single gas-phase pair of neutral Rb and Re atoms, lowest-energy electronic solution found, head-on encounter, energy as ECM / scalar-relativistic LDA (remark: not checked against measurements) / distance of closest approach (at 300 eV): 0.937 Å / distance of closest approach (at 1000 eV): 0.693 Å / distance of closest approach (at 3000 eV): 0.511 Å